A Zn atom (bonded to 4 O; 3.30 Å from the defect) at an O vacancy (charge +2; the missing O was bonded to 1 In and 2 Ga; nearest metals In at 2.2 Å, Ga at 2.4 Å, Ga at 2.8 Å, Ga at 2.9 Å and Zn at 3.0 Å) in amorphous In-Ga-Zn oxide (In:Ga:Zn = 1:3:2) was studied in HSE06 on r2SCAN geometries (remark: such values missed their lab check; a learned potential made the glass), where its C_Q (e²qQ/h) of ⁶⁷Zn equals 27.0 MHz.
Within HSE06-D3(BJ)//r2SCAN+rVV10, the reaction O-H* + SiH2Cl2 → O-SiH2Cl* + HCl (first ligand exchange) on amorphous InGaZnO4 with 6.9 OH per nm² (1.16 nm² cell) (remark: one patch of a glass that a learned potential made) is found to have a calculated thin-slab band gap with surface states for the starting surface of 3.01 eV, a highest occupied level of the slab relative to the vacuum level before the reaction of -6.69 eV, a vacuum-referenced LUMO level of the slab prior to the reaction of -3.68 eV, a calculated band gap of the thin slab after the reaction step (surface states included, any gas-phase product removed) of 2.95 eV, a position of the slab's highest filled level on the vacuum scale following the reaction and release of any volatile product of -6.75 eV and an E_LUMO − E_vac of the slab after reaction, with any gaseous byproduct removed of -3.80 eV.
The reaction Cu* + 2 Hacnac(g) → Cu vacancy holding 2 H + Cu(acnac)2(g) (acnac = 4-iminopent-2-en-2-olate) at a top Cu atom (originally bonded to 3 O) on bare CuO(111) (1.39 nm² cell) was studied in RPBE//r2SCAN+rVV10 (remark: r2SCAN+rVV10 missed its lab check on which materials etch; another spin state is close in energy; its electronic state is in doubt; r2SCAN+rVV10 distorts this crystal's cell), where its overall reaction energy per removed atom equals -0.53 eV.
A C atom (bonded to 3 H and N; one of 6 alike) of intact adsorbed ZrCp(NMe2)3 on bare Al(111) (coverage 0.91 per nm²) was studied in r2SCAN ΔSCF on r2SCAN+rVV10 geometries (remark: not checked against measurements; partly dissociated, with a bond stretched by over 18%; the hole is probably overscreened in this small cell), where its C 1s binding energy plus the adsorbate-free surface's work function, minus the 1s binding energy of C bonded to 3 H and N in gas-phase ZrCp(NMe2)3 equals -0.99 eV and its final-state (screening) part of the C 1s shift (relative to C bonded to 3 H and N in gaseous ZrCp(NMe2)3, after adding the adsorbate-free surface's work function) equals -2.02 eV.
gaseous Ru(CO)4(py) (name: tetracarbonyl(pyridine)ruthenium) was studied in ωB97X-D3(BJ), where its shortest centre–ligand Ru–C bond distance equals 1.879 angstrom, its maximum centre-to-ligand Ru–C distance equals 1.942 angstrom, its Ru-N internuclear distance equals 2.187 angstrom, its smallest C–Ru–C bond angle equals 90 °, its largest C–Ru–C bond angle equals 122 ° and its smallest carbon–ruthenium–nitrogen angle equals 86 °.
A Zn atom (bonded to 5 O; 3.26 Å from the defect) at interstitial H (charge +1; as a hydroxyl; nearest metals In at 2.6 Å, In at 2.6 Å, Zn at 2.7 Å, Zn at 2.7 Å and In at 3.0 Å) in amorphous multicomponent oxide with In, Ga and Zn cations in a mole ratio of 5:1:6 was studied in HSE06 on r2SCAN geometries (remark: such values missed their lab check; a learned potential made the glass; the sign means little, as η is near 1), where its C_Q (e²qQ/h) of ⁶⁷Zn equals -15.3 MHz.
an O vacancy–H complex near the amorphous Al2O3/bixbyite In2O3(001) interface (d_int = 5.2 Å (in a-Al2O3, from interface #1)) was studied in r2SCAN meta-GGA (remark: one site in one model; the defect moves or rebonds away from this site; a lower structure may be missing; the passivant doesn't stay bonded at the defect; includes a wider rearrangement of the stack; not checked against measurements), where its H binding energy (relative to the isolated atom, positive means bound) with the electron chemical potential at the VBM of In2O3 (bixbyite) equals 4.95 eV, its E_bind(H) (isolated-atom reference, exothermic positive, EF at midgap of bixbyite In2O3) equals 4.12 eV and its energy cost of removing the bound H as a free atom with EF at the conduction band edge of bixbyite-phase In2O3 equals 3.29 eV.
An O atom (neighbours In at 2.03 Å (which has 5 O), In at 2.11 Å (5 O), In at 2.19 Å (4 O); 2.59 Å from the defect) at an O vacancy (charge +2; the missing O was bonded to 3 In; nearest metals In at 2.3 Å, In at 2.5 Å, In at 2.8 Å, In at 3.0 Å and In at 3.1 Å) in amorphous multicomponent oxide with In, Ga and Zn cations in a mole ratio of 4:1:1 was studied in LAK ΔSCF on r2SCAN geometries (remark: not checked against measurements; a learned potential made the glass; without the cell's charged background, about 0.2 eV higher per unit of positive charge), where its oxygen 1s core-level binding energy minus its mean value in the film without defects equals -0.28 eV.